DFT results

Task: estimate the PBEsol result for Sb substituting for Mg in MgCdTe2 (P3m1) (1 in 9) (remark: doubtful).
Answer: M$_{tot}$ per cell 0.494 μB and maximum local spin moment 0.095 μB

Task: estimate the HSE06 result for Se substituting for N in willemite-II Si3N4 (I-43d) (1 in 16) (remark: doubtful).
Answer: M$_{tot}$ per cell 0.000 μB and maximum local spin moment 0.000 μB

Q: What does PBEsol give for a neutral K vacancy defect (10-fold site) in K$_4$ZnP$_2$ (R-3m) (under +1% of biaxial strain in the (0001) plane, 28-atom cell)?
A: The M$_{tot}$ per cell is 1 μB and the maximum local spin moment is 0.051 μB.

Task: estimate the PBE result for a neutral Al vacancy in AlBN2 (P3m1) (under -1% of biaxial strain in the (0001) plane, 36-atom cell).
Answer: M$_{tot}$ per cell 3 μB and maximum local spin moment 0.690 μB

Task: estimate the PBEsol result for substitutional N on the Ge site in SiGe (C2/m) (under -1% of biaxial strain in the (11-20) plane ({110} on the underlying cubic axes), 12.5% N) (remark: doubtful).
Answer: M$_{tot}$ per cell 0.214 μB and maximum local spin moment 0.043 μB

Q: What does PBE give for Cu substituting for Mn in cubic perovskite KMnF3 (Pm-3m) (25% Cu) (remark: not the ground state)?
A: The M$_{tot}$ per cell is 14 μB and the maximum local spin moment is 4.313 μB.

Q: What does PBEsol give for substitutional Cl on the O site in ilmenite-type LiAsO$_3$ (1 in 24)?
A: The M$_{tot}$ per cell is 1 μB and the maximum local spin moment is 0.247 μB.

Task: estimate the r2SCAN result for a neutral Sr vacancy defect (site 2 of 2) in Sr$_3$CuFe$_2$O$_6$ (P4/mmm) (48-atom cell) (remark: doubtful).
Answer: M$_{tot}$ per cell 29.62 μB

Q: What does BLYP give for a neutral In-on-Mn antisite in LiMn$_2$InTe$_4$ (I-42m) (32-atom cell) (remark: doubtful: the moment doesn't fit the electron count, so bands are partly filled on this k-mesh)?
A: The M$_{tot}$ per cell is 4.246 μB and the maximum local spin moment is 4.055 μB.

Task: estimate the PBE result for substitutional Br on the S site in Cs$_2$CrS$_2$ (Ibam) (25% Br).
Answer: M$_{tot}$ per cell 9 μB and maximum local spin moment 3.490 μB

Q: What does PBE give for substitutional Br on the Te site (site 3 of 3) in SnPtS$_2$Te$_2$ (Cm) (1 in 8) (remark: doubtful)?
A: The M$_{tot}$ per cell is 0.002 μB and the maximum local spin moment is 0.000 μB.

Q: What does PBEsol give for substitutional Sn on the Ge site in MgCoGeO$_4$ (Imma) (1 in 4)?
A: The M$_{tot}$ per cell is 0.000 μB and the maximum local spin moment is 2.316 μB.

Task: estimate the PBEsol result for Mo substituting for Sn in MgAg2SnS4 (I-4) (1 in 4).
Answer: M$_{tot}$ per cell 1.997 μB

Q: What does LDA give for F substituting for O in a sheet of Tl2O (1 in 12) (remark: doubtful)?
A: The M$_{tot}$ per cell is 0.002 μB and the maximum local spin moment is 0.000 μB.

Task: estimate the PBEsol result for a neutral Si vacancy in Ge3Si3N8 (R3) (28-atom cell).
Answer: M$_{tot}$ per cell 4.001 μB and maximum local spin moment 0.492 μB

Task: estimate the PBEsol result for a neutral Ga vacancy in ZnGa2S2Se2 (Cmm2) (28-atom cell).
Answer: M$_{tot}$ per cell 1 μB and maximum local spin moment 0.207 μB

Task: estimate the HSE03 result for a neutral Cd vacancy defect (site 6 of 6) in Cd$_6$TeS$_3$Se$_2$ (Cm) (36-atom cell) (remark: doubtful).
Answer: M$_{tot}$ per cell 2 μB

Q: What does LDA give for a neutral N vacancy defect (next to 2 B) in AlB$_2$N$_3$ (Cm) (30-atom cell)?
A: The M$_{tot}$ per cell is 1 μB and the maximum local spin moment is 0.069 μB.

Q: What does PBE give for Sb substituting for S in NbSeSBr2 (C2/m) (1 in 6)?
A: The M$_{tot}$ per cell is 0.999 μB and the maximum local spin moment is 0.300 μB.

Q: What does WC give for substitutional Ta on the Hf site (site 1 of 2) in Hf$_2$Si$_3$C$_5$ (Cm) (1 in 6) (remark: doubtful: the moment doesn't fit the electron count, so bands are partly filled on this k-mesh)?
A: The M$_{tot}$ per cell is 0.750 μB and the maximum local spin moment is 0.116 μB.

Task: estimate the LDA+U result for substitutional Fe on the Zn site in ZnO (I4/mmm) (under -0.8% of biaxial strain in the (001) plane, 25% Fe) (remark: doubtful: the moment doesn't fit the electron count, so bands are partly filled on this k-mesh).
Answer: M$_{tot}$ per cell 4.101 μB and maximum local spin moment 3.680 μB

Task: estimate the r2SCAN result for substitutional Cd on the Al site (site 1 of 2) in ScIn$_2$Al$_2$N$_5$ (R3m) (16.7% Cd) (remark: doubtful: the moment doesn't fit the electron count, so bands are partly filled on this k-mesh).
Answer: M$_{tot}$ per cell 0.718 μB and maximum local spin moment 0.111 μB

Q: What does r2SCAN+D3(BJ) give for substitutional Nb on the Mo site (site 1 of 2) in WMo$_3$Se$_8$ (P-6m2) (1 in 9) (remark: doubtful: the moment doesn't fit the electron count, so bands are partly filled on this k-mesh)?
A: The M$_{tot}$ per cell is 0.549 μB and the maximum local spin moment is 0.143 μB.

Task: estimate the r2SCAN result for a neutral Ni-on-Cu antisite in L10 NiCu (32-atom cell).
Answer: M$_{tot}$ per cell 7.499 μB and maximum local spin moment 0.759 μB

Task: estimate the rSCAN result for a neutral Na self-interstitial in KNa$_4$Cl$_5$ (C2/m) (30-atom cell) (remark: doubtful: the moment doesn't fit the electron count, so bands are partly filled on this k-mesh).
Answer: M$_{tot}$ per cell 0.556 μB and maximum local spin moment 0.018 μB

Task: estimate the PBE result for substitutional C on the N site in Ge$_3$N$_4$ (I-43d) (1 in 16).
Answer: M$_{tot}$ per cell 1 μB and maximum local spin moment 0.237 μB

Q: What does PBE give for Sb substituting for Se in ZrSe2 (P-3m1) (under +0.75% of biaxial strain in the (0001) plane, 1 in 18) (remark: doubtful)?
A: The M$_{tot}$ per cell is 0.171 μB and the maximum local spin moment is 0.029 μB.

Task: estimate the LDA result for a neutral N vacancy (site 2 of 8) in HfSi2N4 (Pm) (28-atom cell) (remark: doubtful).
Answer: M$_{tot}$ per cell 0.119 μB and maximum local spin moment 0.022 μB

Task: estimate the PBE result for Mg substituting for Ga in InGaN2 (P3m1) (1 in 9) (remark: doubtful).
Answer: M$_{tot}$ per cell 0.303 μB and maximum local spin moment 0.026 μB

Task: estimate the vdW-DF2 result for Pb substituting for Ga in InGaSe2 (P-6m2) (1 in 8) (remark: doubtful: the moment doesn't fit the electron count, so bands are partly filled on this k-mesh).
Answer: M$_{tot}$ per cell 0.629 μB and maximum local spin moment 0.116 μB

Q: What does PBE give for a neutral Sc vacancy defect (site 3 of 4) in Sc$_4$InAlN$_6$ (Cm) (36-atom cell) (remark: doubtful)?
A: The M$_{tot}$ per cell is 0.433 μB and the maximum local spin moment is 0.053 μB.

Task: estimate the PBEsol result for a neutral In vacancy (site 4 of 5) in In5PAs4 (Cm) (30-atom cell) (remark: doubtful: the moment doesn't fit the electron count, so bands are partly filled on this k-mesh).
Answer: M$_{tot}$ per cell 0.823 μB and maximum local spin moment 0.070 μB